Calculated properties

* the gas-phase abstraction Si(OCH3)4 + O → Si(OCH2)(OCH3)3 + OH: ωB97X-D3(BJ) r(O–H) for the bond formed in the second product 0.98 Å, Mayer bond order (MBO) of the newly formed O–H bond in the second product 0.99, charge on the oxygen centre in the second product by Hirshfeld partitioning -0.17 e
* the gas-phase oxidative addition Mo(EtCp)2 + H2O → MoH(EtCp)2(OH): ωB97X-D3(BJ) distance in the product between the formerly bonded O and H atoms 2.39 Å, Mayer's bond order for the ruptured oxygen-hydrogen bond in the reaction product 0.00, Mo-O distance in the product (new bond) 2.03 Å, Mayer bond order between the newly bonded Mo and O atoms in the product 0.83, Mo-H distance in the product (new bond) 1.66 Å, Mayer bond order between the newly bonded Mo and H atoms in the product 0.85
* the transition state of the gas-phase oxidative addition RuCl2(CO)2 + CH3OH → RuH(CH3O)Cl2(CO)2, singlet path: ωB97X-D3(BJ) breaking oxygen–hydrogen bond distance 1.58 Å, Mayer bond order of the breaking O–H bond 0.22, length of the forming Ru–O bond 1.97 Å, forming-bond Ru-O Mayer BO 0.62, length of the forming Ru–H bond 1.58 Å, forming-bond Ru-H Mayer BO 0.66
* encounter complex of Ru(CH₂CHCH₂)₂ and CH₃OH en route to the oxidative-addition product RuH(CH₂CHCH₂)₂(CH₃O) in the gas phase, singlet: ωB97X-D3(BJ) oxygen–hydrogen distance for the bond that the reaction cleaves 0.96 Å, MBO of the O–H bond that breaks in the reaction 0.95, Ru–O separation for the bond created by the reaction 2.21 Å, Mayer bond order of the new Ru–O bond made by the reaction 0.22, Ru–H separation for the bond created by the reaction 2.69 Å, Mayer bond order of the new Ru–H bond made by the reaction 0.00
* TS for gas-phase activation of CH₃OH by MoI₄ via oxidative addition to form MoH(CH₃O)I₄, singlet path: ωB97X-D3(BJ) (remark: spin-contaminated) breaking oxygen–hydrogen bond distance 1.59 Å, Mayer bond order of the breaking O–H bond 0.13, length of the forming Mo–O bond 2.03 Å, forming-bond Mo-O Mayer BO 0.74, length of the forming Mo–H bond 1.68 Å, forming-bond Mo-H Mayer BO 0.62
* the transition state of the gas-phase oxidative addition MoBr4 + H2O → MoH(OH)Br4, singlet path: ωB97X-D3(BJ) breaking oxygen–hydrogen bond distance 1.42 Å, Mayer bond order of the breaking O–H bond 0.32, length of the forming Mo–O bond 2.04 Å, forming-bond Mo-O Mayer BO 0.74, length of the forming Mo–H bond 1.65 Å, forming-bond Mo-H Mayer BO 0.58